First-principles data

Q: What does HSE give for F on O's site next to a vacancy of Ge in rutile GeO2 (P42/mnm) (remark: F_O–v_Ge(+2) can rearrange into a lower defect; the host may rearrange around F_O–v_Ge(+2); a lower state of F_O–v_Ge(+2) may be missing; F_O–v_Ge can rearrange into a lower defect; v_Ge(0) can rearrange into a lower defect; the host may rearrange around v_Ge(0); v_Ge can rearrange into a lower defect)?
A: The pair binding energy (positive if bound) for E$_{F}$ at the VBM is 1.85 eV.

Q: What does DD-RSH-CAM give for a missing N atom (V$_{\mathrm{N}}$) in C$_{15}$H$_{15}$NO$_{8}$ (P-1, triclinic)?
A: The acceptor level (0/-) above E$_{v}$ is 4.53 eV and the acceptor level (0/-) below E$_{c}$ is 0.83 eV.

Task: estimate the r²SCAN with HSE06 band edges result for Li substituting for Zn (Li$_{\mathrm{Zn}}$) in Sr$_{2}$ZnS$_{3}$ (Pnma, orthorhombic).
Answer: FWHM at 300 K of the luminescence from electron capture by a centre of charge 0 0.46 eV

Q: What does RPA+ on HSE06's orbitals give for a Schottky pair in rock-salt magnesium monoxide (remark: not checked against measurements)?
A: The formation energy for non-interacting defects with full formal charges is 7.00 eV.

Q: What does r²SCAN give for the (101) surface of TiAl3-type HfGa$_{3}$ (outermost layer a half-occupied layer of Ga, subsurface Ga and Hf)?
A: The out-of-plane displacement of outer gallium atoms (positive away from the slab centre) is -0.25 angstrom.

Task: estimate the r²SCAN result for a random alloy of Cu$_{3}$Sb$_{0.125}$As$_{0.875}$S$_{4}$ (I-42m, tetragonal).
Answer: ΔH$_{mix}$ 1.1 meV per atom, regular-solution interaction parameter 0.083 eV per shared site, ρ$_{calc}$ 4.54 g/cm3 and V/V$_{Vegard}$ − 1 0.0 %

Q: What does HSE give for Pb substituting for Bi (Pb$_{\mathrm{Bi}}$) in Bi$_{3}$In$_{5}$S$_{12}$ (C2/m, monoclinic) (site 4i at 0.45 0 0.29)?
A: The transition level (+/-) above E$_{v}$ is 0.21 eV and the transition level (+/-) below E$_{c}$ is 1.87 eV.

Q: What does r²SCAN with HSE06 band edges give for Li on Ga's site in LiGaSi2O6 (C2/c) (remark: The perfect crystal gains by a distortion that a defect or a carrier set off in another calculation, so it is probably unstable at 0 K, and these numbers are for the undistorted form)?
A: The zero-phonon energy for electron capture at a centre of charge -1 is 4.47 eV, the reorganisation energy λ for electron capture by a centre of charge -1 is 1.23 eV, the mean phonon energy of the q → q − 1 electron-capture transition with q = -1 is 86 meV, the lower limit on the Huang–Rhys factor for electron capture by a center of charge -1 is 14.3, the classical nonradiative multiphonon (NMP) barrier for electron capture in charge state -1 is 2.13 eV and the peak photon energy emitted if electron capture by the -1 charge state is radiative is 3.24 eV.

Task: estimate the r²SCAN+rVV10 result for the (001) surface of Y$_{4}$CuTe$_{2}$Se (P2/m, monoclinic) (outermost layer a half-occupied layer of Te, subsurface 2 Y).
Answer: average surface stress (f$_{xx}$ + f$_{yy}$)/2 (positive in tension) 0.5 N/m

Task: estimate the r²SCAN result for Se on As's site next to Si on Ga's site in zinc-blende GaAs (F-43m).
Answer: transition level (2+/0) above E$_{v}$ 0.87 eV

Task: estimate the r²SCAN with HSE06 band edges result for a missing La atom (V$_{\mathrm{La}}$) in La$_{2}$Ti$_{2}$SiO$_{9}$ (C2/m, monoclinic) (site 4i at 0.11 0 0.69).
Answer: transition level (2+/-) above E$_{v}$ 1.51 eV, transition level (2+/-) below E$_{c}$ 2.74 eV, double acceptor level (-/2-) above E$_{v}$ 1.55 eV, double acceptor level (-/2-) below E$_{c}$ 2.70 eV, triple acceptor level (2-/3-) above E$_{v}$ 1.67 eV and triple acceptor level (2-/3-) below E$_{c}$ 2.58 eV

Q: What does r²SCAN give for the (110) surface of Bi$_{2}$FeSbO$_{8}$ (Cmmm, orthorhombic) (outermost layer a half-occupied layer of Bi, subsurface 2 O)?
A: The sphere-integrated magnetisation of the outermost iron atoms is 3.60 μ_B.

Task: estimate the r²SCAN result for the (001) surface of Cu$_{2}$CdSiSe$_{3}$S (Cm, monoclinic) (outermost layer a half-occupied layer of Cu, subsurface Se, from the bulk band edges).
Answer: ionization energy 4.94 eV

Q: What does r²SCAN with HSE06 band edges give for Ti on the In site (Ti$_{\mathrm{In}}$) in In$_{2}$TiO$_{5}$ (indium titanate) (Pnma, orthorhombic) (site 4c at 0.17 0.25 0.74, in the growth that favours it most) (remark: further charges may be stable)?
A: The midgap formation energy is -0.75 eV.

Task: estimate the r²SCAN result for a neutral Ga vacancy in Mn2Ga5 (P4/mbm) (site 2c at 0 0.5 0.5, Ga-rich).
Answer: defect formation energy (no ionic relaxation) 1.21 eV and total magnetic moment change ΔM -0.1 μ_B

Q: What does r²SCAN with HSE06 band edges give for Mg substituting for Cu (Mg$_{\mathrm{Cu}}$) in AgCuHgSiS$_{4}$ (I-4, tetragonal) (in the growth that favours it most)?
A: The midgap formation energy is 0.35 eV.

Q: What does r²SCAN give for a neutral missing Zn atom (V$_{\mathrm{Zn}}$) in Ca$_{2}$CuZn$_{2}$P$_{3}$ (P6$_{3}$/mmc, hexagonal) (Zn-rich)?
A: The energy of formation is 0.79 eV.

Q: What does r²SCAN+rVV10 give for the (110) surface of La$_{3}$MgO (Pm-3m, cubic) (outermost layer a half-occupied layer of La, subsurface LaMgO)?
A: The out-of-plane displacement of outer lanthanum atoms (positive away from the slab centre) is -0.10 angstrom.

Q: What does r²SCAN give for the (001) surface of Nb4FeP (P4/mcc) (ending in half a plane of FeP over 4 Nb)?
A: The out-of-plane displacement of outer iron atoms (positive away from the slab centre) is 0.02 angstrom and the out-of-plane displacement of outer phosphorus atoms (positive away from the slab centre) is -0.12 angstrom.

Q: What does r²SCAN+rVV10 give for Ba$_{6}$PtAs$_{2}$ (C2/m, monoclinic)?
A: The E$_{exf}$ per unit area is 32.3 meV/Å², the E$_{exf}$ is 205 meV per atom, the monolayer DOS at E$_{F}$ is 0.50 per eV per atom, the single-layer work function Φ is 2.74 eV and the net moment μ$_{net}$ of the free-standing layer is 0.42 μB per formula unit.

Q: What does r²SCAN give for the (110) surface of ordered Ga$_{0.5}$Al$_{0.5}$N (Pmc2$_{1}$, orthorhombic) (outermost layer GaAlN$_{2}$, subsurface GaAlN$_{2}$)?
A: The out-of-plane displacement of outer nitrogen atoms (positive away from the slab centre) is -0.04 angstrom, the out-of-plane displacement of outer aluminum atoms (positive away from the slab centre) is -0.26 angstrom and the out-of-plane displacement of outer gallium atoms (positive away from the slab centre) is -0.25 angstrom.

Task: estimate the r²SCAN result for a neutral missing Hf atom (V$_{\mathrm{Hf}}$) in full-Heusler Ni$_{2}$HfSn (Hf-rich).
Answer: energy of formation 2.24 eV

Task: estimate the HSE result for the (20-1) surface of Pb$_{2}$(SO$_{4}$)F$_{2}$ (lead fluoride sulfate) (C2/c, monoclinic) (outermost layer O$_{2}$F, subsurface Pb, from the bulk band edges).
Answer: ionization energy 7.11 eV

Task: estimate the HSE result for the Zn–Ni complex (Zn$_{\mathrm{Si}}$–Ni$_{\mathrm{i}}$) in diamond cubic elemental silicon (Fd-3m, cubic) (remark: at or just beyond a band edge in HSE06).
Answer: donor level (+/0) above E$_{v}$ 0.00 eV, donor level (+/0) below E$_{c}$ 1.14 eV, double acceptor level (-/2-) above E$_{v}$ 1.19 eV and double acceptor level (-/2-) below E$_{c}$ -0.04 eV

Task: estimate the HSE result for the (010) surface of marcasite FeS2 (Pnnm) (ending in S over Fe, from the bulk band edges).
Answer: ionization energy 5.53 eV

Q: What does HSE give for the H interstitial (H$_{\mathrm{i}}$) in MgBeS$_{2}$ (I-42d, tetragonal)?
A: The transition level (+/-) above E$_{v}$ is 2.36 eV and the transition level (+/-) below E$_{c}$ is 1.82 eV.

Task: estimate the r²SCAN result for the (101) surface of MnAu$_{4}$ (I4/m, tetragonal) (outermost layer Au, subsurface Au and Mn).
Answer: surface energy γ 1.28 J m⁻²

Q: What does r²SCAN with HSE06 band edges give for K on Sn's site in rutile SnO2 (P42/mnm) (remark: further charges may be stable)?
A: The triple acceptor level (2-/3-) above E$_{v}$ is 2.24 eV and the triple acceptor level (2-/3-) below E$_{c}$ is 0.60 eV.

Task: estimate the r²SCAN with HSE06 band edges result for P substituting for Si (P$_{\mathrm{Si}}$) in wurtz-stannite Li$_{2}$CdSiS$_{4}$.
Answer: 300 K emission peak width (FWHM) for capture of a VBM hole by the -1 charge state 0.68 eV

Q: What does r²SCAN give for the (100) surface of filled skutterudite YFe$_{4}$P$_{12}$ (outermost layer YP$_{4}$, subsurface 4 P)?
A: The WF is 4.54 eV.

Q: What does r²SCAN with HSE06 band edges give for Ge on the Zn site (Ge$_{\mathrm{Zn}}$) in Ag$_{2}$ZnGeSe$_{4}$ (I-4, tetragonal) (remark: further charges may be stable)?
A: The zero-phonon energy for electron capture at a centre of charge +2 is 0.63 eV, the reorganisation energy λ for electron capture by a centre of charge +2 is 0.33 eV, the mean phonon energy of the q → q − 1 electron-capture transition with q = +2 is 18 meV, the lower limit on the Huang–Rhys factor for electron capture by a center of charge +2 is 18.1 and the classical nonradiative multiphonon (NMP) barrier for electron capture in charge state +2 is 0.07 eV.

Task: estimate the HSE result for the (001) surface of Ba2InO3F (P4/nmm) (ending in F over Ba, from the bulk band edges).
Answer: electron affinity χ 0.49 eV